[HSE06 with independent particles] MgCr2Se4 in C2/m, No. 12, wavelength: 193: HSE06 absorption coefficient at 193 nm = 99.22 per μm, electronic dielectric constant ε_∞ (HSE06, IPA) = 8.40
[r2SCAN] LiCaAs in Pnma, No. 62: bulk elastic modulus = 46 GPa
[r2SCAN] Sc4Pt3Ga in Im-3m, No. 229: ratio of the two largest principal plasma energies (smaller/larger) = 1, solar-weighted absorptance of a planar surface = 40 %, light transmittance τ_v of a layer of thickness 10 nm under daylight illumination = 48 %, −ε_1/ε_2 at 633 nm = 0.52, reflectance at 633 nm = 53 %, reflectance contrast between polarisations at 633 nm = 0 points
[HSE06] SrCu2S2 in I41/amd, No. 141: lattice thermal conductivity (LTC) along the highest-LTC direction, HSE06-BTE, 300 K = 1.49 W/mK
[r2SCAN] AgIn2AsS2 in I-4m2: clamped-ion permittivity ε_∞ computed with the r2SCAN functional = 9.19
[r2SCAN] Ta2Be in I4/mcm, (111) surface: work function φ = 4.16 eV
[r2SCAN] La3Zn3Ge2SbO14 in P3, No. 143: total magnetic moment per atom = 0.00 μB/atom
[r2SCAN] Sr3GeO in Pnma: total magnetic moment per atom = 0.00 μB/atom